{"formula": "baddeleyite-type HfO2", "case": "F_O-H_i associate, charge +1, spin 1/2, on the O site with 3 Hf at a mean 2.08 Å, about C1 symmetry, nucleus: Hf with 7 O at 2.05 to 2.27 Å, 5.66 Å from the atom with the most spin", "xc": "DD-PBE0 on HSE06 geometries", "remark": "hardly checked against measurements for such a metal; this charge is never the stable one; the orbital term is left out, and may be large; the isotropic part lacks core polarization", "isotropic ¹⁷⁷Hf hyperfine coupling a [MHz]": 16.6, "axial ¹⁷⁷Hf hyperfine coupling b (A∥ = a + 2b) [MHz]": -0.41}